{"formula": "U3Rh4Ge4", "sg": "Immm", "case": "temperature: 1600", "xc": "PET-OMat", "difference between the highest and lowest coefficients of linear thermal expansion along the lattice axes over 300–1600 K, from molecular dynamics with a universal machine-learning interatomic potential [ppm/°C]": 12.4}